DFT results

Compound; Symmetry; Case; Theory; Remark; Result
α-Al2O3; R-3c; In on Al's site, charge -2, In relaxed off the site, no free-carrier scattering, 1e20 defects/cm³; PBEsol (partly with r²SCAN force constants) + T-matrix and Boltzmann transport; "the same calculation in r2SCAN missed its lab check on dopants that give free carriers; the defect's scattering is probably a little low; may not be converged in the phonon mesh"; "κ_lat perpendicular to c at room temperature 23.6 W/(m K); κ_L ∥ c at room temperature 23.8 W/(m K)"
the gas-phase dissociative electron attachment e⁻ + SiHFI → SiHF + I⁻; -; -; r²SCAN-D4//ωB97X-D3(BJ); not checked against measurements; 0 K thermochemical threshold energy -0.73 eV
Si/Al(111); -; 2.0 silicon atoms per square nanometre, energetically most favourable site; RPBE on rescaled rev-vdW-DF2 geometries; the same calculation in rev-vdW-DF2 missed its lab check on pure metals; adsorption energy (Si taken from solid Si, negative if exothermic) 0.56 eV
gaseous TiCl4(OMe2); -; name: tetrachloro(dimethyl ether)titanium; binary-encounter-Bethe (BEB) theory on Hartree-Fock orbitals with an ωB97M-V threshold; "not checked against measurements; Hartree-Fock's electronic state may differ from DFT's"; "maximum total electron-impact ionization cross section 21.8 Å²; position of the maximum in the electron ionisation cross-section 76 eV"
in-layer tungsten interstitial in freestanding single-layer 2H-WSe₂ biaxially compressed by 2%; -; -; HSE06 hybrid DFT; "the same atoms are lower as another defect; not checked against measurements"; binding energy of the free neutral atom to the sheet (positive if bound) 0.80 eV
α-quartz SiO₂; P3₂21; Cᵢ, spin state with total moment 0 μB for defect charge +2 and 1 μB for defect charge +1; HSE06 hybrid DFT; "the same atoms are lower as another defect; one charge is never the lowest (negative U)"; "(+2/+1) level relative to the valence band maximum 2.96 eV; (+2/+1) level's depth below the conduction band minimum 4.87 eV"
SiCl₂N(CH₃)₂* → SiClN(CH₃)₂* + Cl* on Ni/Si-terminated NiSi(111); -; -; harmonic transition-state theory on rev-vdW-DF2; this method missed its lab check on barriers; "log10 of the forward rate constant in s⁻¹ at 200 °C 3.5; log10 of the forward rate constant in s⁻¹ at 300 °C 5.1; log10 of the forward rate constant in s⁻¹ at 400 °C 6.2"
deposition of TiSi₂(s) from TiCl₄(g) and 4 SiH₄(g), releasing 2 SiCl₂(g) and 8 H₂(g); -; -; ωB97M(2) with measured sublimation enthalpies and rev-vdW-DF2's formation energy of the solid; the same calculation in ωB97M-V missed its lab check; heat of reaction at 298 K (ΔH) 1.98 eV
zinc-blende GaAs; -; (Hᵢ + O_As) complex, lowest-energy configuration for each charge state; r2SCAN meta-GGA; -; "relaxation volume in charge state 0 -12.5 Å^3; biaxial strain coefficient of the formation energy, (001) plane, tensile strain positive, charge state q = 0 65 meV/%; rate of change of the formation energy with uniaxial-stress tensile strain along [110], q = 0, lowest value over orientations -30 meV/%; highest slope of formation energy vs. tensile strain among defect orientations, uniaxial stress along [110], charge 0 94 meV/%"
CO over fluorinated rutile TiO₂(110) bearing F at 5.2 nm⁻² in terminal and 5.2 nm⁻² in bridging sites; -; molecularly adsorbed at 0.87 per nm²; HSE06-D3//r²SCAN+rVV10; "not checked against measurements; depends on the slab's thickness; the surface is metastable, as it has a lower form"; E_slab+ads − E_slab − E_ads,free -0.18 eV
Si dangling bond back-bonded to two O atoms and one Si atom near the SiO₂/Si₀.₇₅Ge₀.₂₅(110) interface (Si₀.₇₅Ge₀.₂₅ strained to Si); -; 1.4 Å into the amorphous SiO2 from interface 1, total charge 0, reaction: Si-H → bare Si + H in a nearby bond; HISS + transition-state theory with a kT/h prefactor; "one path at one site in one model; the bonds that change differ from those named; a lower spin state wasn't relaxed; the same calculation in HSE06 missed its lab check"; "log10 of the ZPE-corrected forward rate constant in s⁻¹ at 125 °C -28.9; log10 of the ZPE-corrected forward rate constant in s⁻¹ at 400 °C -11.6; common logarithm of the zero-point-corrected back-reaction rate in s⁻¹ at 125 °C 4.5; common logarithm of the zero-point-corrected back-reaction rate in s⁻¹ at 400 °C 8.2"
antipolar ZrO₂ (orthorhombic, Pbca, No. 61) with site occupancies of 12.5% Al (cation) and 6.25% F (anion); -; zero external stress, random alloy modelled by one Zr₂₈Al₄O₆₀F₄ SQS; HSE06 on r²SCAN+rVV10 geometries; "not checked against measurements; the polar phase is strongly distorted; a more distorted form of the stress-free polar phase is lower"; energy relative to the polar orthorhombic Pca2_1 phase 17.7 meV per formula unit